DFT results

- RuSi (space group Pm$\bar{3}$m, no. 221), Al replacing Si ($\mathrm{Al_{Si}}$): RPBE (remark: not checked against measurements) formation energy relative to the most stable Al site in the extreme Ru-rich limit, where a native defect has zero formation energy 0.00 eV, formation energy relative to the most stable Al site in the extreme Si-rich limit, where a native defect has zero formation energy 0.00 eV, E$_f$ − E$_f$,min for Al sites at mid-range chemical potentials 0.00 eV
- ZrSi$_2$ (space group Cmcm, no. 63), Al replacing Zr ($\mathrm{Al_{Zr}}$): r2SCAN meta-GGA (remark: not checked against measurements) formation energy relative to the most stable Al site in the extreme Zr-rich limit, where a native defect has zero formation energy 4.48 eV, formation energy relative to the most stable Al site in the extreme Si-rich limit, where a native defect has zero formation energy 0.00 eV, E$_f$ − E$_f$,min for Al sites at mid-range chemical potentials 2.13 eV